First-principles data

hybrid DFT (HSE06) run on BaZr(BO3)2 (R-3c) finished: net spin moment = 0.00 μB/atom